We ran r²SCAN+rVV10 on the reaction Ge-Se + H2 → Ge-H + H-Se of one molecule with one Ge-Se bond in GeSe glass (at one 2.38 Å bond picked as typical, with the attacked Ge bonded to 2 Se and 2 Ge, and the leaving Se to 2 Ge at an angle of 105° to the bond, at the transition state) (remark: a learned potential made the glass; other bonds change too) and found that its net Bader charge of the germanium atom under attack is 0.47 e, its net atomic charge of the leaving Se from Bader analysis is -0.20 e, its net atomic charge of the molecule's attacking H from Bader analysis is -0.38 e and its Bader charge on the transferred H atom is -0.01 e. When the reaction Ge-S + H2 → Ge-H + H-S of one molecule with one Ge-S bond in GeS$_{2}$ glass (reaction product at one 2.25 Å bond chosen for a low-energy saddle point, where the attacked Ge had 4 S neighbours and the leaving S had 2 Ge, its other bond lying at 104° to this one) is calculated with r²SCAN+rVV10 (remark: a learned potential made the glass; other bonds change too), the net Bader charge of the germanium atom under attack is 1.37 e, the net atomic charge of the leaving S from Bader analysis is -0.33 e, the net atomic charge of the molecule's attacking H from Bader analysis is -0.27 e and the Bader charge on the transferred H atom is 0.06 e.